Relaxed structures from a DFT study of P at the Σ9 (114)[1-10] symmetric tilt grain boundary in fcc Ir

They can include metastable forms and reference structures, such as a clean host or a free molecule. Learned potentials proposed many of the starting structures, and made any amorphous part.

A bicrystal and its third vector (Ir199P), relaxed in r2SCAN:
200
Lattice="10.8752 0 0 5.4376 11.5349 0.0175 0 0.0353 23.2676" pbc="T T T"
Ir 6.118 4.543 0.542
Ir 11.556 4.549 0.548
Ir 3.4 4.55 0.548
Ir 8.836 4.55 0.548
Ir 4.758 9.453 0.514
Ir 7.478 9.453 0.514
Ir 10.197 9.458 0.515
Ir 12.915 9.458 0.515
Ir 0.68 0.224 0.773
Ir 3.4 0.225 0.771
Ir 6.118 0.226 0.765
Ir 8.836 0.225 0.771
Ir 6.118 7.22 1.705
Ir 8.836 7.218 1.706
Ir 11.556 7.217 1.706
Ir 14.275 7.218 1.706
Ir 2.04 2.487 1.796
Ir 4.758 2.487 1.806
Ir 7.478 2.487 1.806
Ir 10.196 2.487 1.796
Ir 6.118 9.681 2.725
Ir 8.836 9.682 2.726
Ir 11.556 9.68 2.728
Ir 14.275 9.682 2.726
Ir 4.758 5.165 2.866
Ir 7.478 5.165 2.866
Ir 10.197 5.163 2.864
Ir 12.914 5.163 2.864
Ir 0.68 0.709 3.385
Ir 3.399 0.709 3.391
Ir 6.118 0.708 3.391
Ir 8.837 0.709 3.391
Ir 4.759 7.758 3.962
Ir 7.477 7.758 3.962
Ir 10.195 7.754 3.962
Ir 12.916 7.754 3.962
Ir 3.398 3.259 4.191
Ir 6.118 3.259 4.188
Ir 8.838 3.259 4.191
Ir 11.556 3.26 4.193
Ir 7.476 10.376 4.887
Ir 10.199 10.372 4.882
Ir 12.912 10.372 4.882
Ir 15.635 10.376 4.887
Ir 3.399 5.818 5.185
Ir 6.118 5.814 5.184
Ir 8.837 5.818 5.185
Ir 11.556 5.82 5.183
Ir 2.036 1.36 5.64
Ir 4.754 1.352 5.645
Ir 7.482 1.352 5.645
Ir 10.2 1.36 5.64
Ir 6.118 8.431 6.211
Ir 8.836 8.442 6.207
Ir 11.556 8.443 6.206
Ir 14.275 8.442 6.207
Ir 2.036 3.883 6.476
Ir 4.756 3.874 6.468
Ir 7.48 3.874 6.468
Ir 10.2 3.883 6.476
Ir 6.118 10.967 7.135
Ir 8.836 10.972 7.13
Ir 11.556 10.965 7.143
Ir 14.275 10.972 7.13
Ir 4.757 6.507 7.457
Ir 7.479 6.507 7.457
Ir 10.2 6.508 7.456
Ir 12.911 6.508 7.456
Ir 6.118 1.923 7.939
Ir 3.402 1.953 7.921
Ir 8.834 1.953 7.921
Ir 11.556 1.964 7.922
Ir 4.755 9.05 8.511
Ir 7.481 9.05 8.511
Ir 10.198 9.053 8.506
Ir 12.913 9.053 8.506
Ir 3.396 4.591 8.636
Ir 6.118 4.574 8.637
Ir 8.84 4.591 8.636
Ir 11.556 4.584 8.662
Ir 2.057 0.02 9.497
Ir 10.179 0.02 9.497
Ir 4.749 0.07 9.483
Ir 7.487 0.07 9.483
Ir 6.118 7.072 9.737
Ir 3.392 7.092 9.752
Ir 8.844 7.092 9.751
Ir 11.556 7.12 9.763
Ir 4.748 2.761 10.019
Ir 7.488 2.762 10.019
Ir 2.036 2.765 10.119
Ir 10.2 2.765 10.119
Ir 8.861 9.593 10.822
Ir 14.25 9.593 10.822
Ir 11.556 9.664 10.791
Ir 6.118 9.493 10.852
P 0.68 1.089 11.077
Ir 3.395 4.913 11.197
Ir 6.118 4.909 11.197
Ir 8.841 4.913 11.197
Ir 11.556 4.938 11.208
Ir 10.19 7.137 12.125
Ir 12.921 7.136 12.125
Ir 4.765 7.172 12.109
Ir 7.471 7.172 12.109
Ir 6.118 2.105 12.158
Ir 3.481 2.175 12.184
Ir 8.755 2.175 12.184
Ir 10.185 11.346 12.372
Ir 12.926 11.346 12.372
Ir 7.515 11.388 12.421
Ir 15.596 11.388 12.42
Ir 4.757 4.359 13.339
Ir 7.479 4.359 13.339
Ir 10.207 4.373 13.319
Ir 12.905 4.372 13.32
Ir 8.853 9.09 13.536
Ir 11.556 9.104 13.497
Ir 14.259 9.09 13.536
Ir 6.118 9.083 13.553
Ir 2.008 1.906 14.286
Ir 10.228 1.906 14.286
Ir 4.767 1.915 14.385
Ir 7.469 1.915 14.385
Ir 3.406 6.43 14.477
Ir 6.118 6.431 14.467
Ir 8.83 6.43 14.477
Ir 11.556 6.431 14.468
Ir 7.475 10.907 15.021
Ir 10.199 10.908 15.024
Ir 12.912 10.908 15.024
Ir 15.637 10.907 15.021
Ir 3.391 3.836 15.579
Ir 6.118 3.848 15.593
Ir 8.845 3.836 15.579
Ir 11.556 3.819 15.555
Ir 4.75 8.337 15.819
Ir 7.486 8.337 15.819
Ir 10.2 8.337 15.821
Ir 12.911 8.337 15.821
Ir 0.68 1.244 16.508
Ir 3.387 1.244 16.511
Ir 6.118 1.229 16.544
Ir 8.849 1.244 16.511
Ir 4.755 5.773 16.81
Ir 7.481 5.773 16.81
Ir 10.199 5.771 16.805
Ir 12.912 5.771 16.805
Ir 6.118 10.245 17.263
Ir 8.831 10.245 17.257
Ir 11.556 10.239 17.262
Ir 14.28 10.245 17.257
Ir 2.038 3.172 17.834
Ir 4.757 3.174 17.841
Ir 7.479 3.174 17.841
Ir 10.198 3.172 17.834
Ir 6.118 7.71 18.091
Ir 8.841 7.714 18.096
Ir 11.556 7.713 18.096
Ir 14.271 7.714 18.096
Ir 2.034 0.639 18.765
Ir 4.746 0.641 18.754
Ir 7.49 0.641 18.754
Ir 10.202 0.639 18.765
Ir 3.398 5.102 19.096
Ir 6.118 5.102 19.1
Ir 8.838 5.102 19.096
Ir 11.556 5.102 19.094
Ir 4.757 9.652 19.534
Ir 7.479 9.652 19.534
Ir 10.196 9.66 19.539
Ir 12.915 9.66 19.539
Ir 3.397 2.569 20.141
Ir 6.118 2.567 20.14
Ir 8.839 2.569 20.141
Ir 11.556 2.567 20.141
Ir 4.758 7.027 20.269
Ir 7.478 7.027 20.269
Ir 10.197 7.024 20.273
Ir 12.914 7.024 20.273
Ir 6.118 11.52 21.087
Ir 8.835 11.521 21.073
Ir 11.556 11.522 21.079
Ir 14.276 11.521 21.073
Ir 4.758 4.49 21.442
Ir 7.478 4.49 21.442
Ir 10.197 4.49 21.444
Ir 12.914 4.49 21.444
Ir 6.118 8.875 21.651
Ir 8.836 8.876 21.652
Ir 11.556 8.877 21.653
Ir 14.275 8.876 21.652
Ir 2.039 1.917 22.397
Ir 4.757 1.92 22.396
Ir 7.479 1.92 22.396
Ir 10.197 1.917 22.397
Ir 4.758 6.759 22.813
Ir 7.478 6.759 22.813
Ir 10.197 6.761 22.815
Ir 12.914 6.761 22.815
